Within LDA (VWN), AlFe2 (I4/mmm, tetragonal) is found to have a density of states within about 0.4 eV of the Fermi energy of 1.096 states/eV per atom, a spin polarisation near the Fermi level of 20.39 % and a highest spin moment of any atom of 1.683 μ_B.